Simulation summary

Ca2Bi2Se5 (P-3m1), point defect Vac_Bi / r2SCAN+rVV10 with HSE06 band edges (remark: further charges may be stable) / 0–0 transition energy for hole capture starting from charge state 0 1.03 eV / Franck–Condon relaxation energy on hole trapping by the 0 charge state 0.53 eV / average phonon energy for hole capture in charge state 0 13 meV / lower bound to the Huang-Rhys S factor for hole capture at a centre in charge state 0 41.6 / classical barrier height Eb for nonradiative h⁺ capture at q = 0 0.12 eV / emission maximum assuming radiative hole capture by a center of charge 0 0.50 eV